PBEsol gives SnLi₈ [#139] a computed bandgap energy of 0.00 eV.